DFT results

At the PBEsol level, the band of the symmetric C-H stretch of CH3 bonded to Si (3 modes per cell) at the reacting site after the step Si-H* + SiMe3(NMe2) → Si-SiMe3* + HNMe2 on hydrogen-terminated silicon (110) with one hydrogen atom on every surface atom (cell covering 1.3 square nanometres) (remark: the product may have lower forms) shows an intensity-weighted ⟨ν̃_harm⟩ of 2942 cm^-1.
According to rev-vdW-DF2, the band of the Si-O stretch of OH bonded to Si (mixed with the bend of OH bonded to Si; motion of the slab's own bonds; 3 modes per cell) at the reacting site before the step O-H* + SiMe2(NMe2)2 → O-SiMe2(NMe2)* + HNMe2 on α-cristobalite SiO2(101) with 4.9 single silanols per nm² (1.6 nm² cell) (remark: such values missed their lab check in r2SCAN+rVV10) has an intensity-weighted ⟨ν̃_harm⟩ of 881 cm^-1.